Calculated properties

We ran PBEsol+D3(BJ) on B substituting for Si (B_Si) (site 1 of 4) in monoclinic Sn₂Si₄C₅Ge (Cm) (1 in every 12 substituted) and found that its density of states within about 0.4 eV of the Fermi energy is 0.027 states/eV per atom.